Q: What does rev-vdW-DF2 give for hexagonal GaMo2B (space group P63/mmc, No. 194)?
A: The mean density of states in a window of roughly ±0.4 eV centred on EF is 0.486 states/eV per atom.

Task: estimate the vdW-DF2 result for monoclinic Tl2LiSbCl6 (space group C2/m, No. 12).
Answer: calculated largest Eg near the Fermi energy 3.076 eV and calculated HOMO-LUMO energy gap ΔEHL 3.076 eV

Task: estimate the GGA-PBEsol result for Sb substituting for Cd (site 2 of 2) in Mg3Cd3Zn2Se8 (space group P-4) (1 in 6).
Answer: calculated HOMO-LUMO energy gap ΔEHL 0.000 eV

Task: estimate the AM05 result for the (110) surface of Y3Pd2Al (space group P4/mmm) (4.9 Å film) (remark: doubtful: it includes the strain energy of another functional's geometry).
Answer: E_surf 1.19 J/m2

Q: What does r²SCAN give for a (11-20)-oriented rhombohedral NiCo5Ru surface (space group R3m, No. 160) (3.8 Å film)?
A: The avg. NN distance rNN is 2.304 Å, the film thickness t from the outermost nuclear positions is 2.405 Å and the separation of the closest pair of atoms is 2.195 Å.

Q: What does r²SCAN give for the (001) surface of KNaZnO2 (space group C2/c) (8.9 Å film)?
A: The E_surf is 0.55 J/m2.

Task: estimate the HSE06 result for cubic ZrBa2GeO6 (space group Fm-3m, No. 225).
Answer: calculated largest Eg near the Fermi energy 5.596 eV and calculated HOMO-LUMO energy gap ΔEHL 5.596 eV

Task: estimate the OFR2 result for tetragonal InCu2Ce2 (space group P4/mbm, No. 127) (remark: doubtful: it includes the strain energy of another functional's geometry).
Answer: formation energy per atom -0.23 eV atom⁻¹

Task: estimate the LDA result for tetragonal GaCuY2 (space group P4/mmm, No. 123).
Answer: mean density of states in a window of roughly ±0.2 eV centred on EF 0.764 states/eV per atom and mean magnitude of the group velocity on the Fermi surface 3.070 10⁵ m/s

Task: estimate the r2SCAN+SOC result for the (010) surface of HfZrGe2 (space group Pmc21) (10.7 Å film).
Answer: mean density of states in a window of roughly ±0.2 eV centred on EF 0.669 states/eV per atom

Q: What does HSE06 give for a (110)-oriented monoclinic Ga2Ni4La2Ca surface (space group C2/m, No. 12) (7.6 Å film)?
A: The mean density of states in a window of roughly ±0.2 eV centred on EF is 0.426 states/eV per atom.

Task: estimate the MS-PBEl result for WC-type NbN (space group P-6m2, No. 187).
Answer: mean density of states in a window of roughly ±0.4 eV centred on EF 0.139 states/eV per atom

Task: estimate the GGA-PBEsol result for a (100)-oriented tetragonal AuRh2Hf2 surface (space group P4/mbm, No. 127) (3.7 Å film).
Answer: vacuum work function 4.50 eV

Task: estimate the GGA-PBEsol result for HfScAl3 (space group C2).
Answer: average volume per atom 18.3 Å³/atom

Q: What does PET-OMat-S (machine-learned potential) give for a neutral iron antisite on the titanium site in tetragonal IrFeTi2 (space group P4/mmm, No. 123) (32-atom cell, from the pure elements)?
A: The formation enthalpy is 1.01 eV.

Task: estimate the GGA-PBEsol result for an aluminum substitutional on lead in tetragonal CdPb2S2Se (space group I4/mmm, No. 139) (1 in 10).
Answer: ΔE_sub -0.27 eV

Task: estimate the HSE06 result for a (100)-oriented tetragonal Al2Zr3 surface (space group P42/mnm, No. 136) (15.2 Å film).
Answer: mean density of states in a window of roughly ±0.2 eV centred on EF 0.840 states/eV per atom

Q: What does r²SCAN give for a molybdenum substitutional on vanadium in cubic AlVNb6 (space group Pm-3, No. 200) (1 in 4)?
A: The ΔE_sub is -0.15 eV.

Q: What does optB88-vdW give for a neutral missing sodium atom (4-fold site) in monoclinic Na2HOBr (space group P21/m, No. 11) (30-atom cell) (remark: doubtful: the moment doesn't fit the electron count, so bands are partly filled on this k-mesh)?
A: The net magnetic moment of the simulation cell (spin only) is 0.660 μ_B and the maximum spin magnetic moment on a single atom is 0.201 μ_B.

Q: What does LDA give for a (100)-oriented orthorhombic V5Ti surface (space group Cmmm, No. 65) (6.5 Å film) (remark: doubtful: it includes the strain energy of another functional's geometry)?
A: The E_surf is 2.53 J/m2.

Task: estimate the PET-MAD-S 1.6 (machine-learned potential) result for a neutral indium antisite on the tellurium site in monoclinic In2CuAgSe2Te2 (space group C2, No. 5) (32-atom cell, from the pure elements).
Answer: formation enthalpy 1.56 eV

Task: estimate the PET-OMat-S (machine-learned potential) result for Hf3TaSb4 (space group R3).
Answer: Voigt–Reuss–Hill shear modulus 46.92 GPa, VRH Young's modulus 123.7 GPa, highest Γ-point phonon frequency of the simulation cell 196.0 cm-1, energy of mixing ΔE_mix (reference states: HfSb and TaSb, both in space group P213) 7.800 meV per atom, Hill-averaged Poisson ratio 0.318 and polycrystalline longitudinal sound velocity 3.914 km/s

Q: What does GGA-PBEsol give for a (100)-oriented tetragonal TiCeGe surface (space group I4/mmm, No. 139) (8.0 Å film)?
A: The avg. NN distance rNN is 2.747 Å, the film thickness t from the outermost nuclear positions is 6.507 Å and the separation of the closest pair of atoms is 2.593 Å.

Task: estimate the GGA-PBEsol result for a (100)-oriented film of Ga3In (about 8 Å thick ({110} on the underlying tetragonal axes), with Zn for the outermost Ga).
Answer: vacuum work function 4.25 eV

Task: estimate the r2SCAN+D3(BJ) result for the (001) surface of Y2InN (space group Cmcm) (4.8 Å film).
Answer: mean density of states in a window of roughly ±0.2 eV centred on EF 0.542 states/eV per atom

Q: What does GGA-PBEsol give for monoclinic U3ZrS4Se4 (space group Pm, No. 6)?
A: The mean density of states in a window of roughly ±0.4 eV centred on EF is 1.514 states/eV per atom, the spin polarisation near the Fermi level is 90.56 %, the maximum spin magnetic moment on a single atom is 1.770 μ_B and the energy of mixing ΔE_mix (reference states: USSe and ZrSSe, both in space group Pnma) is 27.16 meV per atom.

Task: estimate the GGA-PBEsol result for the (100) surface of Ru3Ir (space group Pmmn) (8.5 Å film).
Answer: vacuum work function 5.30 eV

Q: What does GGA-PBEsol give for monoclinic Ni2SnSeS2 (space group C2/m, No. 12)?
A: The formation energy per atom is -0.40 eV atom⁻¹.

Task: estimate the r²SCAN result for a (11-20)-oriented trigonal PdPt2Sr6 surface (space group P-31m, No. 162) (11.0 Å film).
Answer: mean density of states in a window of roughly ±0.2 eV centred on EF 0.606 states/eV per atom

Task: estimate the HSE06 result for a (100)-oriented tetragonal Ga2V3 surface (space group P4/mbm, No. 127) (9.8 Å film) (remark: doubtful: it includes the strain energy of another functional's geometry).
Answer: E_surf 2.58 J/m2

Task: estimate the r²SCAN result for W2Co3Pt4 (space group C2/m).
Answer: net spin moment 0.43 μB/atom

Task: estimate the r²SCAN result for a (110)-oriented triclinic Pb7S5Se2 surface (space group P-1, No. 2) (8.2 Å film).
Answer: E_surf 0.37 J/m2